First-principles data

- tetragonal ordered Mg<sub>0.5</sub>Cd<sub>0.5</sub>O (P-4m2): DFT (PBE) (remark: doubtful: it includes the strain energy of another functional's geometry) energy of mixing from CdO and MgO in the F-43m structure 5.919 meV/atom
- MgCd3O4 (P-43m): DFT (LDA) (remark: doubtful: it includes the strain energy of another functional's geometry) energy of mixing from CdO and MgO in the F-43m structure -5.173 meV/atom